Calculated properties

NiCu₇ (C2/m) by r²SCAN -> density of states N(E) averaged over approximately EF ± 0.2 eV 0.362 states/eV per atom
niobium diantimonide (NbSb₂) (C2/m), ε_biax = +1.6% in the (010) plane, all other strains zero by PBEsol (remark: doubtful) -> density of states N(E) averaged over approximately EF ± 0.2 eV 0.170 states/eV per atom